PBEsol run on BaTl2 (10-11) surface (P63/mmc, no. 194), film thickness 8.0 Å finished: surface energy per unit area = 0.67 J/m2
PBEsol run on ordered Mg0.5Cd0.5Se (11-20) surface (P3m1, no. 156), film thickness 6.5 Å finished: electron affinity χ = 3.90 eV
vdW-DF-cx run on Sc2InAl2N5 (Cm) finished: direction-averaged hole mass mh (harmonic mean) = 0.556 m_e
r²SCAN run on BaO6SnSrTi (Pmmm, no. 47) finished: ΔEf = -2.98 eV per atom